First-principles data

a-SiO₂ with a surface OH coverage of 4.1 per nm², MoO2Cl2 adsorbed on a full inhibitor layer of (3-aminopropyl)triethoxysilane (bound by APTES + H* → SiC7H18NO2* + C2H6O; 1.4 per nm²), 1.45 nm² supercell by HSE06-D3(BJ)//r²SCAN+rVV10 (remark: not checked against measurements; one patch of a glass that a learned potential made; the slab has a lower form) => molecular ΔE_ads (negative for binding) -1.09 eV
bare W(110), chlorotrimethylsilane adsorbed, 1.13 nm² cell by rev-vdW-DF2//r²SCAN+rVV10 (remark: this method missed its lab check on desorption) => molecular ΔE_ads (negative for binding) -0.66 eV